Simulation summary

| Formula | Case | Functional | Remark | Eth (thermochemical, 0 K) [eV] |
|---|---|---|---|---|
| reaction NbO(NH₂)₃(g) + e⁻ → NbO(NH₂)₂(g) + NH₂⁻(g) | - | CCSD(T)//ωB97X-D3(BJ) | not checked against measurements; some of this molecule's thresholds have a large triples correction; a structure keeps a stray imaginary mode | 3.30 |
| the gas-phase dissociative electron attachment e⁻ + (SiMe2O)3 → C5H15O3Si3 (SMILES C[Si]1O[Si](C)(C)O[Si](C)(C)O1) + CH3⁻ | parent molecule: hexamethylcyclotrisiloxane | PBE0-D3(BJ)//ωB97X-D3(BJ) | not checked against measurements | 4.03 |
| the gas-phase dissociative electron attachment e⁻ + Me2SO → CH3SO⁻ + CH3 | parent molecule: dimethyl sulfoxide | PBE0-D3(BJ)//ωB97X-D3(BJ) | not checked against measurements | 1.31 |
| dissociative ionization of gaseous CBr₃ into CBr₂ + Br⁺ + 2 e⁻ by electron impact | - | PBE0-D3(BJ)//ωB97X-D3(BJ) | not checked against measurements | 14.27 |
| Co⁻ + CO channel in DEA to Co(CO) in the gas phase | - | r2SCAN-D4//ωB97X-D3(BJ) | not checked against measurements | 0.69 |
| dipolar dissociation (DD) channel e⁻ + TiClBr₂ → Br⁻ + [TiClBr]⁺ + e⁻ (gas phase) | - | r2SCAN-D4//ωB97X-D3(BJ) | not checked against measurements | 8.57 |
| the gas-phase ion-pair formation e⁻ + La(OH) → La⁺ + OH⁻ + e⁻ | - | PBE0-D3(BJ)//ωB97X-D3(BJ) | not checked against measurements; an atom's spin-orbit lowering may be too small | 9.13 |
| the gas-phase dissociative electron attachment e⁻ + Hf(NMe2)2(NEtMe) → Hf(NMe2)(NEtMe) + NMe2⁻ | - | r2SCAN-D4//ωB97X-D3(BJ) | not checked against measurements | 3.65 |